PBEsol on HSE06 geometries predicts that a vacancy on the oxygen sublattice paired with substitutional gallium on the aluminum site in sapphire (alumina) (charge -1, spin 1/2, about C1 symmetry, nucleus: Al with 5 O at 1.79 to 2.09 Å, 2.51 Å from the atom with the most spin) (remark: the sign means little, as η is near 1) has a ²⁷Al C$_{Q}$ of -4.81 MHz.
DD-PBE0 on HSE06 geometries gives substitutional molybdenum on the aluminum site in w-aluminum nitride (charge +1, spin 1, about C3v symmetry, nucleus: Al with 4 N at 1.89 to 1.91 Å, 3.22 Å from the atom with the most spin, mean of 3 alike) a ²⁷Al C$_{Q}$ of 1.93 MHz and a ∫(ρ↑ − ρ↓) dV over the atom's Voronoi cell of 0.010 electrons.